Calculated properties

RPBE//r2SCAN+rVV10 gives a neutral Sc atom on Ga's site in H-terminated GaN(0001) (3/4 ML H, 1.05 nm² supercell) (remark: r2SCAN+rVV10 missed its lab check) a segregation energy from the fifth atomic layer to the top atomic layer (a covered site) (negative if favourable) of 0.81 eV, a segregation energy from the fifth atomic layer to the top atomic layer (a threefold site) (negative if favourable) of -0.31 eV and a relative energy of the impurity in the third vs. the fifth atomic layer (negative if the third is more stable) of 0.02 eV.